We ran RPBE + defect scattering theory on a substitutional yttrium impurity (Y_Ru) in hexagonal ruthenium (Ru) (P6_3/mmc, #194) and found that its residual resistivity in the dilute limit (averaged over directions) is 6.78 μΩ cm per at.%.
We ran r2SCAN + defect scattering theory on a phosphorus-on-copper substitution (P_Cu) in tetragonal copper dialuminide (CuAl2) (I4/mcm, #140) (remark: not checked against measurements) and found that its residual resistivity in the dilute limit (averaged over directions) is 5.97 μΩ cm per at.%, its residual resistivity in the dilute limit (along a) is 6.39 μΩ cm per at.% and its residual resistivity in the dilute limit (along c) is 5.11 μΩ cm per at.%.
When an indium-on-cobalt substitution (In_Co) in cubic cobalt disilicide (CoSi2) (Fm-3m, #225) is calculated with RPBE + defect scattering theory (remark: not checked against measurements), the residual resistivity in the dilute limit is 4.89 μΩ cm per at.%.
We ran PBEsol + defect scattering theory on a sulfur-on-ruthenium substitution (S_Ru) in cubic ruthenium aluminide (RuAl) (Pm-3m, #221) (remark: not checked against measurements) and found that its residual resistivity in the dilute limit is 12.5 μΩ cm per at.%.